aqueous-phase silicon–nitrogen bond scission by two HF in silicon nitride modeled as the Si(NHSiH₃)₃-NH₂ cluster, 3 further explicit waters, etchant at 1 mol/L, its parts already together, associative path
functional: PBE0-D3(BJ)/SMD//B3LYP-D4
remark: this method missed its lab check; the change with temperature is unreliable; ωB97M-V's Si-N barriers are far below those from measured etch rates
log10 k (Eyring, per bond, k in s⁻¹, 80 °C, 1 M preassociated etchant): 7.4

the reaction CCC(C)O* → CCO* + C2* on Mo(321)
functional: RPBE//rev-vdW-DF2
E_TS − E_IS, with the adsorbed reactant as initial state: 0.23 eV

ferroelectric LiNbO3 (space group R3c), interstitial P, in the growth that favours it most, with chemical potentials relative to the elements of -0.66 eV for P
functional: r2SCAN with HSE06 band edges + a polaron self-interaction correction
remark: a lower state may be missing; not checked against measurements
charge-state +2 formation energy (E_F at the VB maximum): -4.94 eV

HfO2 on Si(001), O atom (bonded to 1 Si at 1.66 Å and 2 Hf at 2.17 to 2.48 Å; 1.0 Å into the amorphous HfO2 from the interface) in a stack
functional: PBEsol ΔSCF on HSE06 geometries
remark: atoms' shifts narrowly missed their lab check; one small model of the interface
core-level shift (CLS) of O 1s from its mean binding energy at interior sites of the amorphous HfO₂: 0.67 eV
O 1s XPS shift (initial-state part, referenced to the average peak position inside the amorphous HfO₂ film): 0.77 eV
total minus initial-state O 1s core-level shift (both relative to the mean line inside the amorphous HfO₂): -0.10 eV

TiAlN₂ (space group I4₁/amd, tetragonal), F at a vacancy trap on the N sublattice, F next to 3 Al and 3 Ti, including the vacancy's formation, F taken from F2 gas, removed N referred to the pure element
functional: RPBE on rescaled r2SCAN geometries
remark: not checked against measurements
heat of solution without zero-point correction: -0.14 eV
E_sol incl. r2SCAN ZPE: -0.11 eV

RhCl(PF₃)₂* + Al* → Rh(PF₃)₂* + AlCl* on the Al/Rh-terminated RhAl(110) surface
functional: rev-vdW-DF2
remark: this method puts whole depositions too far uphill
reaction energy for separately adsorbed reactants and products: -1.63 eV

La,Ce-codoped t-HfO₂ (P42/nmc) with 6.25% La and 3.12% Ce on the cation sublattice and 1.56% of O sites vacant for charge compensation, stress-free, one quasi-random Hf29La2CeO63 cell
functional: DFT-PBEsol
remark: not checked against measurements; the tetragonal cell is distorted, and is tetragonal only on average
smallest pseudocubic lattice constant: 5.108 Å
intermediate pseudocubic lattice constant: 5.122 Å
maximum pseudocubic lattice parameter: 5.156 Å

Si(100)-(2×1), with one OH and one H on each dimer, and every OH on the same side of the row, band of the bend of SiH bonded to three Si (4 modes per cell) at the reacting site after the step O-H* + MoO2Cl2 → O-MoO2Cl* + HCl, 1.2 nm² cell
functional: DFT-PBEsol
remark: not checked against measurements; the product may have lower forms
surface-normal component of the infrared intensity per cell: 0.2 km/mol

the fcc Ir(111) / about 10 Å of melt-quenched W2N / fcc Ir(111) junction, the lowest in energy of 3 small samples, listed from the bottom up, close-packed rows parallel, the two leads aligned
functional: LAK + Landauer transport
remark: the same calculation in r2SCAN missed its lab check on sharp joins of pure metals; a learned potential made the glass
areal resistance: 3.62 fΩ m²
average reflection probability R: 87.1 %
area-normalized Landauer conductance: 0.2405 ×10¹⁵ S/m²

melt-quenched amorphous InGaZnO₄ (quench rate 270 K/ps), In atom (neighbours O at 2.04, 2.05, 2.11, 2.20 and 2.36 Å; nearest metal Zn at 3.06 Å; 4.36 Å from the defect) at interstitial H (charge 0; as H on metal; nearest metals Zn at 1.8 Å, In at 2.1 Å, In at 2.7 Å, Ga at 3.2 Å and In at 3.5 Å)
functional: LAK on r2SCAN geometries
remark: a learned potential made the glass; the structure isn't a minimum in HSE06; this form is never the stable one in HSE06
N_s↑ − N_s↓ in the atom's PAW sphere: -0.002 electrons
atomic p spin population (PAW sphere): 0.000 electrons
d contribution to the atomic spin moment inside the PAW sphere: 0.001 electrons

freestanding (011̄2)-oriented α-Al₂O₃ (corundum structure, R3̄c) film 8 cation layers thick, indexed on a 4.8 × 4.8 × 13.0 Å cell, with 1 HCl taken up on each face per 24 Å² cell
functional: r2SCAN+rVV10
remark: not checked against measurements
distance between cation planes 1 and 2, counting inward from the surface (average of top and bottom faces): 1.423 Å
distance between cation planes 2 and 3, counting inward from the surface (average of top and bottom faces): 2.075 Å
distance between cation planes 3 and 4, counting inward from the surface (average of top and bottom faces): 1.410 Å
distance between cation planes 4 and 5, counting inward from the surface (average of top and bottom faces): 2.058 Å

single gas-phase pair of neutral C and Hf atoms, lowest electronic state found, positive if the Hf end is positive
functional: scalar-relativistic r2SCAN
dipole moment with the atoms 1.1 Å apart: 0.11 D
dipole moment with the atoms 1.2 Å apart: 2.82 D
dipole moment with the atoms 1.3 Å apart: 1.70 D
dipole moment with the atoms 1.4 Å apart: 2.43 D
dipole moment with the atoms 1.5 Å apart: 3.14 D
dipole moment with the atoms 1.6 Å apart: 3.79 D

monoclinic HfO2 (space group P21/c), Ca on Hf's site
functional: DFT-r2SCAN
shortest Ca–O separation, defect charge 0: 2.20 Å
Ca dopant offset from the lattice site at q = 0: 0.19 Å
shortest Ca–O separation, defect charge -1: 2.20 Å
Ca dopant offset from the lattice site at q = -1: 0.06 Å

InGaZnO₄ (R3m) containing 1.4×10²¹ cm⁻³ of Nb_Ga defects (11.1% of Ga sites), crystal with Ga and Zn in separate layers, periodic array of neutral dopants, at the undoped r2SCAN lattice, site symmetry m, no spin-orbit coupling
functional: DFT-r2SCAN
remark: not checked against measurements; another form is close in energy, and other methods may prefer it
ε_F − ε_c for the undoped host with a jellium background at matched electron concentration: 1.344 eV

Rh (space group Fm-3m), free-standing 1.33 nm thick (100) film, 7 atomic layers, 300 K, current along [011]
functional: PBEsol on rescaled r2SCAN geometries
remark: not checked against measurements
width-normalized ballistic conductance at ΔE_F = -0.2 eV: 32.6 G₀/nm
width-normalized ballistic conductance at ΔE_F = -0.1 eV: 31.4 G₀/nm
width-normalized ballistic conductance at ΔE_F = +0.1 eV: 31.2 G₀/nm
width-normalized ballistic conductance at ΔE_F = +0.2 eV: 32.0 G₀/nm

surface reaction cyclo[C(CC)CHCHC(CH)CHCH](ads) → cyclo[C(C)CHCHC(CC)CHCH](ads) + H(ads) on Ru(0001)
functional: optB88-vdW//rev-vdW-DF2
remark: not checked against measurements
reaction energy for separately adsorbed reactants and products: -0.14 eV

calcium fluoride (space group Fm3̄m, cubic), interstitial ruthenium
functional: DFT-r2SCAN
remark: the spin is unsure; a lower state may be missing
local magnetic moment on the Ru atom in charge state -3, within its PAW sphere: 0.92 Bohr magnetons

H⁻ + AlHBr⁺ ion-pair channel of gas-phase AlH₂Br under electron impact
functional: r2SCAN-D4//ωB97X-D3(BJ)
remark: not checked against measurements
0 K thermochemical threshold energy: 10.13 eV

layered hexagonal (held flat) ZnO with Mg on 66.7% of the cation sites, clamped to the wurtzite phase's (0001) plane at -1% biaxial strain, one quasi-random Mg32Zn16O48 cell
functional: DFT (LDA)
remark: not checked against measurements
lattice parameter a: 3.196 Å
lattice constant c: 4.494 Å

layered hexagonal (held flat) Al0.75Sc0.25N with compensating vacancies on 4.17% of the cation sites and compensating vacancies on 4.17% of the N sites, stress-free, one quasi-random Al34Sc12N46 cell
functional: r2SCAN+rVV10
lattice parameter a: 3.393 Å
lattice constant c: 4.274 Å

cyclo[CH(SiCl₃)CHCHCHCH](a) → cyclo[CH(SiCl₂)CHCHCHCH](a) + Cl(a) step on a TaSi₂(101̄2) slab with Si termination
functional: r2SCAN+rVV10//rev-vdW-DF2
remark: the same calculation in rev-vdW-DF2 missed its lab check
E_TS − E_IS, with the adsorbed reactant as initial state: 1.55 eV
E_TS − E(gas-phase reactant): 0.07 eV

scission of surface-bound CH₃NC(CH₃)NCH₂ into surface-bound CH₃CNCH₃ and CH₂N on the Al/Sc termination of Al₃Sc(111)
functional: r2SCAN+rVV10//rev-vdW-DF2
remark: the same calculation in rev-vdW-DF2 missed its lab check
E_TS − E_IS, with the adsorbed reactant as initial state: 0.91 eV
E_TS − E(gas-phase reactant): -2.42 eV

pseudomorphic Ti film on Pt(111)
functional: DFT-PBEsol
remark: the same calculation in r2SCAN+rVV10 missed its lab check on wetting
formation energy per atom of monolayer 1 relative to the unstrained bulk metal (negative = wetting): -0.62 eV
layer 2 addition energy per atom, relative to the equilibrium bulk metal: -0.13 eV
layer 3 addition energy per atom, relative to the equilibrium bulk metal: 0.14 eV
energy per unit area to cover the bare substrate with one monolayer taken from the bulk metal: -1.48 J/m²
average energy per atom to desorb the whole first monolayer as free atoms: 6.44 eV
ΔE_bury per atom (first ML beneath one substrate layer): -1.50 eV

a shorted capacitor of wurtzite Al0.75Sc0.25N (0001) between Zr-ended ZrN(111) electrodes, 8 cation planes thick, ordered alloy with zigzag chains of the rarer cation, rock-salt ZrN strained to fit the film, abrupt single-domain model
functional: RPBE on r2SCAN+rVV10 geometries
remark: the same calculation in r2SCAN+rVV10 missed its lab check; a band edge is near the Fermi level in r2SCAN+rVV10, so carriers may spill into the film; includes any change in the interface's bonding
change in electron barrier height on polarisation reversal (pointing away from the electrode minus towards it): -1.09 eV